* chlorine incorporated in place of oxygen in a low-density amorphous InGaZnO4 network (mass density 5.24 g/cm³), O site with bond lengths of 1.99, 2.00 Å (O–Zn) and 2.05, 2.16 Å (O–In) before defect formation, εF at the CBM, μ = ½E(Cl2) and ½E(O2): HSE06 (remark: a learned potential made the glass; not checked against measurements; one site in one model; the ion has left its site, so it's more like an interstitial near a neutral vacancy) E_f (q = -1) 2.71 eV